Simulation summary

[LDA] CoNiGeSi (#31), +2.4% uniaxial deformation along [010]: average volume per atom = 12.0 A^3/atom